Task: estimate the r2SCAN-D4/SMD//B3LYP-D4 result for the water-induced splitting of the Si–N linkage of Si(NHSiH3)(NH2)2-NHSiH3 (a molecular model of silicon nitride) in aqueous media (3 additional explicit water molecules, pure water, associative mechanism) (remark: this method missed its lab check).
Answer: Gibbs energy of the product complex relative to the separated reactants (25 °C) -41.1 kJ/mol

Task: estimate the PBE0-D3(BJ)/SMD//B3LYP-D4 result for the attack of HF(aq) that breaks the Si–N bond of Si(NH2)(OH)2-N(SiH3)2 (a cluster representing silicon nitride) (3 additional explicit water molecules, 1 M etchant, associative mechanism) (remark: this method missed its lab check).
Answer: Gibbs energy of the product complex relative to the separated reactants (25 °C) -63.1 kJ/mol

Task: estimate the ωB97M-V/SMD//B3LYP-D4 result for the breaking of the Si-Ge bond in a cluster model of SiGe, Si(GeH3)(OH)2-GeH3, on reaction with HF2⁻ in the aqueous phase (no further explicit waters, etchant at 1 mol/L, associative path) (remark: this method missed its lab check; with so few waters the separated reactants lie too high, so the etchant seems too reactive).
Answer: Gibbs energy of the product complex relative to the separated reactants (25 °C) -92.4 kJ/mol

Task: estimate the LC-ωPBE-D3(BJ)/SMD//B3LYP-D4 result for the aqueous cleavage of the Si-O bond of SiF3-OSiH3 (a cluster model of SiO2) by water (helped by H2PO4⁻) (3 further explicit waters, etchant at 1 mol/L, associative path) (remark: this method missed its lab check).
Answer: Gibbs energy of the product complex relative to the separated reactants (25 °C) 0.4 kJ/mol